Calculated properties

- Ni2Ag2SnSb (P4mm): HSE lowest zone-center optical phonon frequency (negative if imaginary) 62.92 cm⁻¹
- hexagonal MoP, (11-20) in-plane biaxial strain of +2%, no out-of-plane cell relaxation: HISS lowest zone-center optical phonon frequency (negative if imaginary) 399.2 cm⁻¹
- orthorhombic Lu2Mn3NiSi4 (C222, no. 21): MACE-MPA-0 (machine-learned potential) lowest zone-center optical phonon frequency (negative if imaginary) 82.55 cm⁻¹
- trigonal CdMg2Se6Zn3 (P3m1, no. 156): MACE-MPA-0 (machine-learned potential) lowest zone-center optical phonon frequency (negative if imaginary) -32.16 cm⁻¹
- monoclinic Au2Ga2SSe3 (C2, no. 5): SevenNet-0 (machine-learned potential) lowest zone-center optical phonon frequency (negative if imaginary) 23.19 cm⁻¹
- monoclinic C2LiS2 (C2/m, no. 12): vdW-DF3-opt1 lowest zone-center optical phonon frequency (negative if imaginary) 52.73 cm⁻¹
- tetragonal AuNi2W (I-4m2, no. 119): r²SCAN lowest zone-center optical phonon frequency (negative if imaginary) 120.8 cm⁻¹
- BaLaZn3In (P3m1): r²SCAN lowest zone-center optical phonon frequency (negative if imaginary) 44.00 cm⁻¹
- tetragonal Cr5Ga2Ti (P-4m2, no. 115): r²SCAN lowest zone-center optical phonon frequency (negative if imaginary) 116.0 cm⁻¹
- orthorhombic CGe3NbSi3 (Pmm2, no. 25): r²SCAN lowest zone-center optical phonon frequency (negative if imaginary) 52.89 cm⁻¹
- rhombohedral IrRbS2 (R3m, no. 160): r²SCAN lowest zone-center optical phonon frequency (negative if imaginary) 78.37 cm⁻¹, Tr(κL)/3 at room temperature 15.04 W m-1 K-1, lattice thermal conductivity perpendicular to the c axis at room temperature 20.53 W m-1 K-1, c-axis κ_lat at room temperature 4.047 W m-1 K-1, average lattice thermal conductivity of the isotopically pure crystal at room temperature 15.67 W m-1 K-1
- orthorhombic AsGaIn4Sb4 (Imm2, no. 44), (001) in-plane biaxial strain of +2.4%, no out-of-plane cell relaxation: r²SCAN lowest zone-center optical phonon frequency (negative if imaginary) 37.52 cm⁻¹